DFT results

## diamond-cubic Ge (Fd-3m), interstitial Au, charge +1
DFT-PBEsol results
remark: the host's gap nearly or wholly closes in this functional; rough, as an atom is too loosely held to be harmonic; sensitive to a small gap between the defect's levels
smallest eigenvalue of the on-site force-constant matrix of Au: 0.9 eV/Å²
middle eigenvalue of the on-site force-constant matrix of Au: 8.2 eV/Å²
on-site force constant of Au along the stiffest direction: 8.2 eV/Å²

## ZnInGaO4 (R3m), Au on Zn's site, ordered model, charge +1
DFT-PBEsol results
remark: its small supercell probably lowers the symmetry
smallest eigenvalue of the on-site force-constant matrix of Au: 7.5 eV/Å²
middle eigenvalue of the on-site force-constant matrix of Au: 30.4 eV/Å²
on-site force constant of Au along the stiffest direction: 33.9 eV/Å²

## 4H-SiC, Au(Si), 4H polytype, hexagonal silicon site, q = -1, 2 unpaired spins
DFT-PBEsol results
remark: its small supercell probably lowers the symmetry; from a small supercell, whose images affect the defect strongly; rough, as its distortion may be an artifact of one k-point; the force constants are rough; sensitive to a small gap between the defect's levels
smallest eigenvalue of the on-site force-constant matrix of Au: 10.6 eV/Å²
middle eigenvalue of the on-site force-constant matrix of Au: 11.7 eV/Å²
on-site force constant of Au along the stiffest direction: 15.4 eV/Å²

## ZnO, Au(Zn), q = -1, Au displaced from the lattice site after relaxation
DFT-PBEsol results
smallest eigenvalue of the on-site force-constant matrix of Au: 4.6 eV/Å²
middle eigenvalue of the on-site force-constant matrix of Au: 7.7 eV/Å²
on-site force constant of Au along the stiffest direction: 23.2 eV/Å²